First-principles data

At the LDA level, a Sb dopant on a Sn site (SbSn) in Sn2Pb8S5Se5 (No. 2) (1 in 4) (remark: doubtful: it includes the strain energy of another functional's geometry) shows a substitutional energy of 0.9 eV.
According to GGA-PBEsol, Ni3SmGe3 (No. 139) has a near-Fermi-level density of states (DOS, window half-width ≈ 0.4 eV) of 1.499 states/eV per atom, a DOS spin polarization near E_F of 66.36 % and a largest atomic spin magnetic moment of 5.324 Bohr magnetons.
According to HSE06, NiCN2 (No. 63) (remark: doubtful) has a theoretical largest energy gap near the Fermi level of 3.277 eV and a theoretical energy separation between the highest filled and lowest empty states of 3.277 eV.
According to optB88-vdW, Nb6Pd3S16Br2 (No. 1) (far pair) (remark: doubtful: it includes the strain energy of another functional's geometry) has an E(pair) − E(isolated defects) of -0.243 eV.